Formula, System, Functional, Remark, Desorption energy (E_des) of the etch product [eV]
F-terminated m-ZrO2(-111) (18.0 F nm⁻²), "reaction Zr(THF)2* + 4 F* → Zr vacancy + ZrF4(THF)2(g) at a top Zr atom (originally bonded to 6 F; already out on the surface, 6.4 Å from its lattice site), rebuilt surface, 1.33 nm² simulation cell", r2SCAN+rVV10, "not checked against measurements; the last uptake includes an O atom's return to its site; the surface has many rebuilt forms, and lower ones may exist; the surface is metastable, as it has a lower form", 3.88
(01-12) surface of α-AlF3 at its hexacoordinate site, "reaction AlH* + 2 F* → Al vacancy + AlHF2(g) at a top Al atom (originally bonded to 6 F), simulation cell with a 1.92 nm² cross-section parallel to the surface", r2SCAN+rVV10, not checked against measurements, 5.41
CuBr(110) facet, "reaction Cu(hfac)* → Cu vacancy + Cu(hfac)(g) at a top Cu atom (originally bonded to 3 Br), simulation cell with a 1.78 nm² cross-section parallel to the surface", RPBE//r2SCAN+rVV10, "not checked against measurements; a state may be metastable; the whole slab distorted, so it may not be the real surface", 0.15
GaF3(01-12) at its fivefold site, "reaction Ga(NMe3)* + 3 F* → Ga vacancy + GaF3(NMe3)(g) at a top Ga atom (originally bonded to 5 F), 2.01 nm² cell", HSE06-D3(BJ)//r2SCAN+rVV10, not checked against measurements, 4.21
ScF3(100) (6-fold coordinated site), "reaction Sc(CO)2* + 3 F* → Sc vacancy + ScF3(CO)2(g) at a top Sc atom (originally bonded to 6 F), simulation cell with a 1.62 nm² cross-section parallel to the surface", ωB97M-V//r2SCAN+rVV10, not checked against measurements; a state may be metastable; includes a rearrangement of the surface; the vacancy's form may be peculiar to r2SCAN+rVV10, 3.58
"fluorinated bixbyite In2O3(111), with 3.4 F per nm²", "reaction In(tfac)2* + F* → In vacancy + InF(tfac)2(g) (tfac = trifluoroacetylacetonate) at a top In atom (originally bonded to 3 O and 3 F), 1.78 nm² cell", ωB97M-V//r2SCAN+rVV10, not checked against measurements; a state may be metastable, 5.39
β-ZrF4(100) with one added ZrF4 unit, "reaction Zr(NMe3)* + 4 F* → ZrF4(NMe3)(g) at the added Zr atom (originally bonded to 6 F), 1.54 nm² cell", RPBE//r2SCAN+rVV10, not checked against measurements, -0.23
MgF2(110) facet, "reaction Mg(Me2amd)* + F* → Mg vacancy + MgF(Me2amd)(g) (Me2amd = N,N'-dimethylacetamidinate) at a top Mg atom (originally bonded to 5 F), simulation cell with a 1.58 nm² cross-section parallel to the surface", RPBE//r2SCAN+rVV10, not checked against measurements, 3.13
CdF2(111) facet, "reaction Cd(Me2amd)* + F* → Cd vacancy + CdF(Me2amd)(g) (Me2amd = N,N'-dimethylacetamidinate) at a top Cd atom (originally bonded to 7 F), simulation cell with a 1.50 nm² cross-section parallel to the surface", ωB97M-V//r2SCAN+rVV10, not checked against measurements; a state may be metastable, 4.38
LaCl3(10-10) facet, "reaction La(PEt3)* + 3 Cl* → La vacancy + LaCl3(PEt3)(g) at a top La atom (originally bonded to 8 Cl), simulation cell with a 1.96 nm² cross-section parallel to the surface", r2SCAN+rVV10, not checked against measurements, 4.91
β-ZrF4(100), "reaction Zr(CF3COO)2* + 2 F* → Zr vacancy + ZrF2(CF3COO)2(g) at a top Zr atom (originally bonded to 6 F), 1.54 nm² cell", ωB97M-V//r2SCAN+rVV10, not checked against measurements, 4.38
CuCl2(001) facet, "reaction Cu(NMe2)2* → Cu vacancy + Cu(NMe2)2(g) at a top Cu atom (originally bonded to 4 Cl), simulation cell with a 1.67 nm² cross-section parallel to the surface", rev-vdW-DF2//r2SCAN+rVV10, not checked against measurements; a lower magnetic state may exist; a state may be metastable; another spin state is close in energy; its electronic state is in doubt, 2.31